Computed values

compound  symmetry  system  method  remark  result
VRh5  Amm2, No. 38  -  r²SCAN  -  volume 13.5 Å³ per atom
Cs2GeI4  I4/mmm  neutral I-on-Ge antisite, 35-atom cell  vdW-DF-cx  doubtful: the moment doesn't fit the electron count, so bands are partly filled on this k-mesh  net spin moment of the cell 1.368 μB; largest spin moment on one atom 0.450 μB
BaAg2SiS2Te2(100) surface  C2, No. 5  17.8 Å thick layer  GGA-PBEsol  doubtful: the cells may differ in a second way, such as a distortion that only some of them made, so their differences needn't come from the stated change  ionization energy 5.04 eV
Hf2Se3Te  Cm  neutral Cu interstitial, 36-atom cell, from the pure elements  rVV10  -  formation energy 0.69 eV
SnGeBi2Se5  Cm  (010) surface, 11.6 Å film  rSCAN  doubtful: it includes the strain energy of another functional's geometry  surface energy 0.13 J/m²
Mg25Sn2Te27  R3m  far pair  HSE  -  interaction energy of the pair (negative for attraction) -0.057 eV
Fe3Pt2Pd  -  (101)-oriented slab, t_film ≈ 10 Å, surface ∥ parent {301}_tet  v2-sregTM  -  computed band gap 0.00 eV
ferroelectric LiNbO3  R3c, No. 161  Fe atom occupying a Li lattice site, 1 in every 8 substituted  HSE  -  computed gap between filled and empty levels 0.000 eV; net spin moment of the cell 3 μB; largest spin moment on one atom 3.677 μB
CdSiP2 chalcopyrite  -  Bi atom occupying a Cd lattice site, 1 in every 10 substituted  GGA-PBEsol  doubtful  substitution energy 2.20 eV
BaMgS2  -  (001) film, about 9 Å thick (on the ordered crystal's own axes)  HISS  -  computed band gap 3.54 eV
Sc3C2  P-3m1  S substituting for C, 1 in 14  AM05  doubtful: it includes the strain energy of another functional's geometry  substitution energy -3.24 eV
Sc2C  P-3m1  La substituting for Sc, 1 in 18  LDA  -  density of states within about 0.4 eV of the Fermi level 0.879 states/eV per atom
Ti2C(100) surface  Pnma, No. 62  14.9 Å thick layer  LDA  doubtful: it includes the strain energy of another functional's geometry  surface energy 3.11 J/m²
Mg3Zn4O7  Imm2, No. 44  neutral missing O atom (site 3 of 4), relative to the pure elements, supercell of 28 atoms  r²SCAN  -  formation energy 4.66 eV
Hf3TaS2Se6  P2/m, No. 10  2D form, 1-layer  rVV10  -  work function 5.08 eV
Y6GaTe5  C2/m  Ti substituting for Y (site 1 of 2), 1 in 18  HSE  -  density of states within about 0.4 eV of the Fermi level 0.346 states/eV per atom; spin polarisation near the Fermi level -0.02 %; net spin moment of the cell 1.78 μB; largest spin moment on one atom 1.641 μB
ordered Sr0.5Ca0.5Bi3  P4/mmm, No. 123  Ge atom occupying a Bi lattice site (next to 8 Bi and 4 Sr), 1 in every 24 substituted  LAK  doubtful  density of states within about 0.4 eV of the Fermi level 0.479 states/eV per atom
Pt2Pd4B  Fddd, No. 70  -  r²SCAN  -  lattice constant a 5.736 Å; lattice constant b 8.028 Å; lattice constant c 17.19 Å
hexagonal Laves phase GdOs2(10-10) surface  -  9.1 Å thick layer  r²SCAN  doubtful  magnetic moment 2.27 μB per atom
La2NiTiO6  R-3  (11-20) surface, 8.3 Å film  HISS  not the ground state  magnetic moment 0.20 μB per atom
ordered In0.2Ga0.8P0.8As0.2  Cm, No. 8  -  PET-MAD-S 1.6 (machine-learned potential)  -  bulk modulus 72 GPa
Mg5MnPt6(001) surface  Immm, No. 71  12.4 Å thick layer  r²SCAN  -  surface energy 1.57 J/m²
ordered AlAs0.75Sb0.25  I212121, No. 24  neutral missing Al atom (next to 2 As and 2 Sb), relative to the pure elements, supercell of 32 atoms  PET-OMat-S (machine-learned potential)  -  formation energy 2.86 eV
AgSn2Bi(001) surface  P21/m, No. 11  11.1 Å thick layer  r²SCAN  doubtful: it includes the strain energy of another functional's geometry  surface energy 0.34 J/m²